Simulation summary

| Crystal | Case | Method | Remark | Result |
|---|---|---|---|---|
| a 2-atom Mn cluster on bare Si(100), with buckled dimers (p(2×2)) | lowest form found, unreacted with the surface | HSE06+D3(BJ)//r2SCAN+rVV10 | the same calculation in r2SCAN+rVV10 missed its lab check; the intact adatom is only metastable | energy gain per atom on clustering of isolated adatoms (positive if clustering is favorable) 0.36 eV; adatom detachment energy (one atom, final state an isolated adatom) 0.73 eV |
| Mg cluster (n = 6) deposited on α-cristobalite SiO$_{2}$(101) with 4.9 Q³ (single) silanols per nm² | most stable structure located, not reacted with the substrate | PBEsol | the same calculation in r2SCAN+rVV10 missed its lab check; may include a change of the surface itself | energy gain per atom on clustering of isolated adatoms (positive if clustering is favorable) 0.47 eV; adatom detachment energy (one atom, final state an isolated adatom) 0.45 eV; ΔE per atom relative to bulk metal 1.06 eV; E$_{bind}$ per atom, free-atom reference (positive = stable) 0.66 eV; E$_{frag}$ (4 + 2 atoms, fragments adsorbed) 0.87 eV; E$_{frag}$ (3 + 3 atoms, fragments adsorbed) 1.62 eV |
| a 4-atom Mg cluster on bare TiN(100) | lowest form found, unreacted with the surface | RPBE | the same calculation in r2SCAN+rVV10 missed its lab check; a larger cell may hold a lower, longer shape | energy gain per atom on clustering of isolated adatoms (positive if clustering is favorable) 0.54 eV; adatom detachment energy (one atom, final state an isolated adatom) 1.00 eV; ΔE per atom relative to bulk metal 0.55 eV; E$_{bind}$ per atom, free-atom reference (positive = stable) 0.78 eV; E$_{frag}$ (2 + 2 atoms, fragments adsorbed) 1.19 eV |